[r2SCAN] tetragonal MnNi₆Zn intermetallic (#123): theoretical band-gap energy = 0.0 eV
[r²SCAN+rVV10] monoclinic TlSeS (#15): theoretical band-gap energy = 0.7 eV
[HSE06] BaAg2O2 (P-3m1): theoretical band-gap energy = 1.2 eV
[r²SCAN+U] marokite (CaMn₂O₄): theoretical band-gap energy = 2.3 eV